Computed values

Calculations on GeP in P-3m1, No. 164 with r²SCAN+D3(BJ) (remark: doubtful: it relaxed to a cell whose proportions differ from the given one's by over 8%) yield a shear modulus (VRH average) of 28.64 GPa, a Young's modulus (Voigt–Reuss–Hill average) of 68.29 GPa, an elastic constant C11 of 163.8 GPa, an elastic constant C12 of 33.22 GPa, an elastic constant C13 of 17.00 GPa and an elastic constant C33 of 20.54 GPa. With DD-RSH-CAM, we obtain for CdHgMgS4Zn in Pmm2, No. 25 (on the lattice of MgCdZnHgSe4) a calculated direct band gap of 2.079 eV. Calculations on AuHf2SbTi4 in Pm, No. 6 with r²SCAN yield a mean distance d_avg of the 12 nearest atoms from the Au site of 2.933 Å. Calculations on As2Bi2Hf3Ti in P-6m2, No. 187 with vdW-DF-cx (remark: doubtful: it includes the strain energy of another functional's geometry) yield a ΔE relative to the P3m1 configuration of 1.738 meV atom⁻¹.